Task: estimate the GGA-PBEsol result for a B-on-Si substitution (site 2 of 2) in LuSi<sub>2</sub>NbO<sub>8</sub> in I-4m2, #119 (1 of 6 replaced).
Answer: cell parameter a 6.574 Å, lattice constant c 5.866 Å, average distance from the dopant site to its 4 nearest neighbors 1.506 Å and ΔV<sub>atom</sub>/V<sub>atom</sub> -1.566 %

Task: estimate the GGA-PBE result for a neutral Al self-interstitial in GaAlAg<sub>2</sub>Te<sub>4</sub> in I-4, #82 (supercell of 32 atoms).
Answer: maximum host-atom displacement Δr<sub>max</sub> 2.836 Å

Task: estimate the LAK result for a nanosheet of Pt<sub>2</sub>Sn<sub>2</sub>S<sub>4</sub>TeSe<sub>3</sub> (remark: doubtful).
Answer: VBM depth below vacuum 5.49 eV

Q: What does HSE06@PBE give for the (10-10) face of wurtzite AlSb in P6<sub>3</sub>mc, #186 (15.2 Å slab)?
A: The E<sub>vac</sub> − E<sub>CBM</sub> is 3.58 eV.
As measured, AlSb (zincblende, F-43m) has an electron affinity of 3.64 eV (300 K).

Task: estimate the r²SCAN result for In<sub>6</sub>P<sub>4</sub>SbAs in C222, #21.
Answer: effective mass of electrons 0.04 m₀

Task: estimate the GGA-PBE result for a Sb-on-S substitution in orthorhombic FeS<sub>2</sub> (1 of 16 replaced).
Answer: substitutional energy 1.69 eV

Task: estimate the GGA-PBE result for a nanosheet of InS in P6<sub>3</sub>/mmc, #194 (1 monolayer).
Answer: VBM depth below vacuum 6.19 eV

Task: estimate the LDA result for the (001) face of AlScO<sub>3</sub> perovskite in Pnma, #62 (5.0 Å slab) (remark: doubtful: it includes the strain energy of another functional's geometry).
Answer: surface energy per unit area 2.16 J/m²

Task: estimate the GGA-PBEsol result for the (11-20) face of AlGaNP in P3m1, #156 (8.6 Å slab).
Answer: VBM depth below vacuum 4.99 eV

Task: estimate the GGA-PBE result for the (001) face of NbTa<sub>2</sub>Ge<sub>6</sub> in C222, #21 (13.6 Å slab).
Answer: nearest-neighbor distance averaged over all atoms 2.624 Å, distance between the top and bottom atomic planes of the slab 11.80 Å and shortest interatomic distance d<sub>min</sub> 2.576 Å

Q: What does PBE+D3(BJ) give for a nanosheet of ordered Sb<sub>2</sub>S<sub>1.5</sub>Te<sub>1.5</sub> in Cm, #8 (2L)?
A: The cleaving energy is 0.40 J/m².

Q: What does GGA-PBEsol give for a nanosheet of NiCoO<sub>4</sub> in P2/m, #10 (1 monolayer)?
A: The work function φ is 7.64 eV.

Q: What does vdW-DF-cx give for the (11-20) face of hexagonal Y<sub>2</sub>O<sub>2</sub>S in P-3m1, #164 (3.8 Å slab)?
A: The VBM depth below vacuum is 4.77 eV.

Q: What does GGA-PBEsol give for a neutral Ge monovacancy in MoGeSi in I4mm, #107 (supercell of 27 atoms)?
A: The DOS within ~0.4 eV of E<sub>F</sub> is 0.394 states/eV per atom.

Task: estimate the r²SCAN result for ordered Ta<sub>0.25</sub>Nb<sub>0.75</sub>Co<sub>2</sub> in R3m, #160.
Answer: formation energy per atom -0.01 eV per atom

Q: What does PET-OMAD-S (machine-learned potential) give for Ag<sub>6</sub>LiNaI<sub>8</sub> in F-43m, #216?
A: The formation energy per atom is -0.55 eV per atom.